Task: estimate the r2SCAN result for LiGaSSe (I212121).
Answer: mass per unit volume 3.611 g/cm^3, average nearest-neighbor distance 2.360 Å, lattice constant a 5.657 Å, b-axis lattice constant 5.787 Å, c-axis length 10.54 Å and average nearest-neighbor distance around Se (CN = 4) 2.466 Å

Q: What does r2SCAN give for HfZr2TiO8 (I-42m) (+1% biaxial strain in the (001) plane)?
A: The strain energy is 3.552 meV/atom and the mean in-plane stress (negative in compression) is 5.091 GPa.

Task: estimate the PBEsol result for Au2AgZn (P4/mmm) (at 6 GPa).
Answer: average DOS within approximately ±0.2 eV of the Fermi level 0.267 states/eV per atom and mean Fermi velocity ⟨vF⟩ 10.57 10⁵ m/s

Q: What does r²SCAN+D3(BJ) give for HgGa4As4S (R3m)?
A: The average volume per atom is 22.9 A^3/atom.

Task: estimate the SG4 result for Sc3Sb2Te (P-3m1).
Answer: average volume per atom 24.4 A^3/atom

Q: What does r²SCAN0 give for Y2Ag2Se3S (Cm) (at 2 GPa)?
A: The calculated bandgap energy is 3.53 eV.

Task: estimate the rSCAN result for RbKCd2As2 (P-3m1) (on the lattice of RbKCd2P2).
Answer: calculated direct band gap 0.380 eV

Task: estimate the optB88-vdW result for Sn3PbTe4 (Pm-3m).
Answer: enthalpy of formation -0.34 eV per atom

Task: estimate the PBEsol result for ZnCuSn2P3Sb (P1).
Answer: calculated bandgap energy 0.00 eV

Task: estimate the vdW-DF3-opt1 result for CsMg4PAs2 (P4/mmm) (at 4.5 GPa).
Answer: lowest optical phonon frequency at Γ (imaginary shown as negative) 72.41 cm⁻¹

Q: What does HSE06 give for Rb4HCl2Br (P2/m)?
A: The lattice constant a is 8.132 Å, the b-axis lattice constant is 4.700 Å, the c-axis length is 8.150 Å, the mass per unit volume is 2.790 g/cm^3, the average nearest-neighbor distance is 3.285 Å and the lattice parameter β (conventional cell) is 109.4 °.

Q: What does HSE06 give for CaSnSeO6 (P312) (remark: without LO-TO splitting)?
A: The top zone-centre optical mode is 711 cm⁻¹.